We ran ωB97M-V//r2SCAN+rVV10 on the reaction O-H* + Hf(NEtMe)4 → O-Hf(NEtMe)3* + HNEtMe (Hf(NEtMe)4 = tetrakis(ethylmethylamido)hafnium) on OH-terminated amorphous HfO2 (6.7 OH nm⁻²) (lateral cell area: 1.19 nm²) (remark: not checked against measurements; crowded by its periodic images; one patch of a glass that a learned potential made) and found that its overall reaction energy, separated reactants to separated products is -2.50 eV.